DFT results

According to PBEsol+SOC, Cr2IrAu5 (space group I4/mmm) has a net magnetization of 0.99 Bohr magnetons per atom.